Computed values

TiN (space group Fm-3m), ordered Co-for-Ti substitution (1 per 8 Ti sites), neutral Ti7CoN8 cell of symmetry Fm-3m, in tension along [100], other stresses relaxed by DFT-r2SCAN => min. Co-N distance at max. stress (neighbors defined at zero strain) 2.1 Å, length of the longest original Co–N bond at the stress maximum 2.58 Å, min. Ti-N distance at max. stress (neighbors defined at zero strain) 2.03 Å, length of the longest original Ti–N bond at the stress maximum 2.43 Å